Simulation summary

AM05 run on tetragonal MgZr2Pt (space group P4mm), v(Zr)⁰ (13-fold site), 32-atom simulation cell, with respect to the elemental phases (remark: doubtful: it includes the strain energy of another functional's geometry) finished: energy of formation = 3.7 eV
DFT-r2SCAN run on scheelite-type ScVO4 (space group I4_1/a), La(V), sublattice concentration 1/8 finished: total magnetic moment per cell = 2 μB, largest atomic spin magnetic moment = 0.300 μB